DFT results

[r²SCAN+rVV10] Bi8Se7 in P-3m1: mean phonon frequency = 93 cm-1, Debye temperature of the mean phonon frequency = 179 K, widest phonon gap = 0 cm-1, zero point energy = 17.3 meV/atom, isochoric specific heat at 298 K = 0.165 J/(g K)
[HSE06+SOC] MgHg4Te5 in I-4m2: undoped Seebeck coefficient (a, 300 K) = -308 μV/K, undoped Seebeck coefficient (a, 600 K) = -158 μV/K, undoped Seebeck coefficient (a, 900 K) = -115 μV/K, undoped Seebeck coefficient (c, 300 K) = -311 μV/K, undoped Seebeck coefficient (c, 600 K) = -182 μV/K, undoped Seebeck coefficient (c, 900 K) = -151 μV/K
[r²SCAN and r²SCAN+rVV10] PO2F (phosphenic fluoride) in P212121: refractive indices for light polarised (along a) = 1.549, refractive indices for light polarised (along b) = 1.472, refractive indices for light polarised (along c) = 1.544
[DFT (r2SCAN)] CaLaAl3O7 in Cmm2: vibrational free energy (50 K) = 77 meV/atom, vibrational free energy (100 K) = 76 meV/atom, vibrational free energy (200 K) = 67 meV/atom, vibrational free energy (298 K) = 52 meV/atom, vibrational free energy (600 K) = -27 meV/atom, vibrational free energy (1000 K) = -187 meV/atom